Calculated properties

Compound, Space group, Method, Formation energy [eV/atom]
SnPb5Te6, P-31m, HSE06, -0.4
Sc2TiN3, I4/mmm, PBEsol, -2.0
Ag3VS3Se, R3m, LDA, -0.4
FrAgS, Cmcm, r²SCAN, -0.8
TiCr2Mn, F-43m, PBEsol, -0.1
In3As2, P-3m1, r²SCAN, -0.1
LuMo5, P4/mmm, PET-OMat-S (machine-learned potential), 0.1
HfSn2O6, P-31m, PBEsol, -2.3